Crystal  Case  Method  Remark  Initial-state contribution to the O 1s core-level shift relative to the substrate peak [eV]
bare hexagonal La2O3(0001)  surface O atom (bonded to 4 La; 0.8 Å below the adsorbate-free surface's top heavy atom; one of 2 alike) beside reacted NF3 (split into NO (with O from the slab, on La and O) and 3 × F (on La)), coverage 0.83 per nm²  r2SCAN ΔSCF on r2SCAN+rVV10 geometries  its lab check passed, but had no case like this; the substrate's O line converged slowly; other products may be lower  -0.19